First-principles data

According to rVV10, Ir<sub>5</sub>Ru<sub>9</sub> (P3m1, trigonal) has a DOS near E<sub>F</sub> (about ±0.4 eV) of 0.897 states/eV per atom.
According to r2SCAN, a sheet of LaSTe<sub>2</sub> has a DOS near E<sub>F</sub> (about ±0.4 eV) of 0.163 states/eV per atom.